First-principles data

r2SCAN meta-GGA run on 2H-WSe2 in P63/mmc, Cl on Se's site next to P on Se's site, 2H polytype, at the measured lattice, charge 0, C3v symmetry, atom: the defect's P, with 3 W as neighbours finished: on-site force constant along the stiffest axis (all other atoms fixed) = 15.1 eV/Å², on-site force constant along the intermediate principal axis (all other atoms fixed) = 12.5 eV/Å², smallest eigenvalue of the on-site force-constant matrix with all other atoms held fixed = 12.2 eV/Å²
r2SCAN meta-GGA run on zinc-blende SiGe in F-43m, P on Ge's site next to P on Si's site, an ordered alloy, charge +1, C3v symmetry, atom: the defect's P nearest to Ge, with 3 Ge and 1 P as neighbours finished: on-site force constant along the stiffest axis (all other atoms fixed) = 11.5 eV/Å², on-site force constant along the intermediate principal axis (all other atoms fixed) = 11.5 eV/Å², smallest eigenvalue of the on-site force-constant matrix with all other atoms held fixed = 5.06 eV/Å²
r2SCAN meta-GGA run on silicon, pair made of substitutional Al and substitutional N, charge -1, Cs symmetry, atom: the defect's Al, with 1 N and 3 Si as neighbours finished: on-site force constant along the stiffest axis (all other atoms fixed) = 13.4 eV/Å², on-site force constant along the intermediate principal axis (all other atoms fixed) = 9.78 eV/Å², smallest eigenvalue of the on-site force-constant matrix with all other atoms held fixed = 9.63 eV/Å²
r2SCAN meta-GGA run on alpha-aluminum oxide in #167, P substitutional on O, charge 0, C2 symmetry, atom: the defect's P, with 4 Al as neighbours finished: on-site force constant along the stiffest axis (all other atoms fixed) = 40.3 eV/Å², on-site force constant along the intermediate principal axis (all other atoms fixed) = 28.4 eV/Å², smallest eigenvalue of the on-site force-constant matrix with all other atoms held fixed = 9.44 eV/Å²
r2SCAN meta-GGA run on 4H-silicon carbide in #186, pair made of antisite C on the Si sublattice and a vanadium substitutional on Si, 4H polytype, charge -1, C1 symmetry, atom: the defect's C, with 4 C as neighbours (remark: the defect has a further local mode, which wasn't calculated) finished: on-site force constant along the stiffest axis (all other atoms fixed) = 23.6 eV/Å², on-site force constant along the intermediate principal axis (all other atoms fixed) = 20.4 eV/Å², smallest eigenvalue of the on-site force-constant matrix with all other atoms held fixed = 19.7 eV/Å²
r2SCAN meta-GGA run on hafnium silicate in #141, pair made of an Al substitutional on Si and the O vacancy, charge 0, Cs symmetry, atom: the defect's Al, with 3 O as neighbours finished: on-site force constant along the stiffest axis (all other atoms fixed) = 40.3 eV/Å², on-site force constant along the intermediate principal axis (all other atoms fixed) = 25.6 eV/Å², smallest eigenvalue of the on-site force-constant matrix with all other atoms held fixed = 11.6 eV/Å²
r2SCAN meta-GGA run on gallium nitride, pair made of an As substitutional on N and a B substitutional on Ga, charge 0, Cs symmetry, atom: the defect's B, with 3 N and 1 As as neighbours finished: on-site force constant along the stiffest axis (all other atoms fixed) = 23.3 eV/Å², on-site force constant along the intermediate principal axis (all other atoms fixed) = 15.6 eV/Å², smallest eigenvalue of the on-site force-constant matrix with all other atoms held fixed = 14.8 eV/Å²
r2SCAN meta-GGA run on α-quartz GeO2 in P3121, Hf on Ge's site next to Si on Ge's site, charge 0, C1 symmetry, atom: the defect's Si, with 4 O as neighbours finished: on-site force constant along the stiffest axis (all other atoms fixed) = 51.4 eV/Å², on-site force constant along the intermediate principal axis (all other atoms fixed) = 43.7 eV/Å², smallest eigenvalue of the on-site force-constant matrix with all other atoms held fixed = 42.7 eV/Å²
r2SCAN meta-GGA run on indium phosphide, pair made of a Be substitutional on In and antisite P on the In sublattice, charge -1, Cs symmetry, atom: the defect's P, with 4 P as neighbours (remark: further local modes may be missing; the cell may be too small) finished: on-site force constant along the stiffest axis (all other atoms fixed) = 8.30 eV/Å², on-site force constant along the intermediate principal axis (all other atoms fixed) = 7.72 eV/Å², smallest eigenvalue of the on-site force-constant matrix with all other atoms held fixed = 6.48 eV/Å²
r2SCAN meta-GGA run on gallium arsenide, pair made of antisite Ga on the As sublattice and a S substitutional on As, charge -1, Cs symmetry, atom: the defect's S, with 4 Ga as neighbours finished: on-site force constant along the stiffest axis (all other atoms fixed) = 7.50 eV/Å², on-site force constant along the intermediate principal axis (all other atoms fixed) = 6.59 eV/Å², smallest eigenvalue of the on-site force-constant matrix with all other atoms held fixed = 5.24 eV/Å²
r2SCAN meta-GGA run on monoclinic ZrO2 in P21/c, Ta on Zr's site next to interstitial H, charge -1, C1 symmetry, atom: the defect's H, with 1 Ta, 3 O and 1 Zr as neighbours finished: on-site force constant along the stiffest axis (all other atoms fixed) = 11.0 eV/Å², on-site force constant along the intermediate principal axis (all other atoms fixed) = 5.71 eV/Å², smallest eigenvalue of the on-site force-constant matrix with all other atoms held fixed = 3.24 eV/Å², decrease in harmonic zero-point energy on replacing hydrogen with deuterium = 70 meV
r2SCAN meta-GGA run on A-type lanthana, pair made of an Al substitutional on La and the La vacancy, charge -3, C1 but nearly Cs symmetry, atom: the defect's Al, with 4 O and 1 La as neighbours finished: on-site force constant along the stiffest axis (all other atoms fixed) = 27.9 eV/Å², on-site force constant along the intermediate principal axis (all other atoms fixed) = 22.8 eV/Å², smallest eigenvalue of the on-site force-constant matrix with all other atoms held fixed = 19.3 eV/Å²
r2SCAN meta-GGA run on hafnia in #29, pair made of a Si substitutional on Hf and a Si substitutional on Hf, charge -2, C1 symmetry, atom: the defect's Si with the longer distance to its nearest O, with 3 O and 1 Si as neighbours finished: on-site force constant along the stiffest axis (all other atoms fixed) = 39.0 eV/Å², on-site force constant along the intermediate principal axis (all other atoms fixed) = 36.7 eV/Å², smallest eigenvalue of the on-site force-constant matrix with all other atoms held fixed = 28.7 eV/Å²
r2SCAN meta-GGA run on HZO in #7, F substitutional on O, polar orthorhombic phase, Hf and Zr in alternate (001) planes, charge 0, at a 3-fold site of O, C1 symmetry, atom: the defect's F, with 2 Zr, 1 Hf and 3 O as neighbours finished: on-site force constant along the stiffest axis (all other atoms fixed) = 12.2 eV/Å², on-site force constant along the intermediate principal axis (all other atoms fixed) = 7.28 eV/Å², smallest eigenvalue of the on-site force-constant matrix with all other atoms held fixed = 3.58 eV/Å²
r2SCAN meta-GGA run on cuprite (copper(I) oxide), pair made of a Cl substitutional on O and a N substitutional on O, charge 0, Cs symmetry, atom: the defect's N, with 5 Cu as neighbours (remark: the structure may be metastable in r2SCAN) finished: on-site force constant along the stiffest axis (all other atoms fixed) = 23.0 eV/Å², on-site force constant along the intermediate principal axis (all other atoms fixed) = 19.5 eV/Å², smallest eigenvalue of the on-site force-constant matrix with all other atoms held fixed = 15.9 eV/Å²
r2SCAN meta-GGA run on calcium fluoride in #225, O substitutional on F, charge -1, Td symmetry, atom: the defect's O, with 4 Ca as neighbours finished: on-site force constant along the stiffest axis (all other atoms fixed) = 10.7 eV/Å², on-site force constant along the intermediate principal axis (all other atoms fixed) = 10.5 eV/Å², smallest eigenvalue of the on-site force-constant matrix with all other atoms held fixed = 10.4 eV/Å²
r2SCAN meta-GGA run on cubic indium(III) oxide, pair made of a N substitutional on O and a Zn substitutional on In, charge +2, C1 symmetry, atom: the defect's N, with 1 O and 1 Zn as neighbours finished: on-site force constant along the stiffest axis (all other atoms fixed) = 53.1 eV/Å², on-site force constant along the intermediate principal axis (all other atoms fixed) = 4.41 eV/Å², smallest eigenvalue of the on-site force-constant matrix with all other atoms held fixed = 2.18 eV/Å²
r2SCAN meta-GGA run on BN in F-43m, Be on B's site next to C on B's site, charge 0, Cs symmetry, atom: the defect's Be, with 4 N as neighbours finished: on-site force constant along the stiffest axis (all other atoms fixed) = 24.5 eV/Å², on-site force constant along the intermediate principal axis (all other atoms fixed) = 23.9 eV/Å², smallest eigenvalue of the on-site force-constant matrix with all other atoms held fixed = 21.2 eV/Å²
r2SCAN meta-GGA run on zinc oxide, pair made of an Ag substitutional on Zn and Li in an interstitial position, charge 0, Cs symmetry, atom: the defect's Li, with 3 O, 5 Zn and 1 Ag as neighbours finished: on-site force constant along the stiffest axis (all other atoms fixed) = 11.7 eV/Å², on-site force constant along the intermediate principal axis (all other atoms fixed) = 5.87 eV/Å², smallest eigenvalue of the on-site force-constant matrix with all other atoms held fixed = 3.13 eV/Å²
r2SCAN meta-GGA run on aluminum arsenide, pair made of the As vacancy and H in an interstitial position, charge +2, C3v symmetry, atom: the defect's H, with 1 Al as neighbours finished: on-site force constant along the stiffest axis (all other atoms fixed) = 8.46 eV/Å², on-site force constant along the intermediate principal axis (all other atoms fixed) = 1.01 eV/Å², smallest eigenvalue of the on-site force-constant matrix with all other atoms held fixed = 1.00 eV/Å², decrease in harmonic zero-point energy on replacing hydrogen with deuterium = 46 meV
r2SCAN meta-GGA run on gallium phosphide, pair made of a N substitutional on P and the P vacancy, charge +3, Cs symmetry, atom: the defect's N, with 4 Ga as neighbours finished: on-site force constant along the stiffest axis (all other atoms fixed) = 15.1 eV/Å², on-site force constant along the intermediate principal axis (all other atoms fixed) = 11.0 eV/Å², smallest eigenvalue of the on-site force-constant matrix with all other atoms held fixed = 8.87 eV/Å²
r2SCAN meta-GGA run on cubic yttria, pair made of a N substitutional on O and a Si substitutional on Y, charge 0, C1 symmetry, atom: the defect's N, with 1 Si, 3 Y and 4 O as neighbours finished: on-site force constant along the stiffest axis (all other atoms fixed) = 24.6 eV/Å², on-site force constant along the intermediate principal axis (all other atoms fixed) = 8.32 eV/Å², smallest eigenvalue of the on-site force-constant matrix with all other atoms held fixed = 7.99 eV/Å²
r2SCAN meta-GGA run on aluminum nitride, pair made of a B substitutional on Al and a Mg substitutional on Al, charge +1, Cs symmetry, atom: the defect's B, with 3 N as neighbours finished: on-site force constant along the stiffest axis (all other atoms fixed) = 31.9 eV/Å², on-site force constant along the intermediate principal axis (all other atoms fixed) = 25.3 eV/Å², smallest eigenvalue of the on-site force-constant matrix with all other atoms held fixed = 17.1 eV/Å²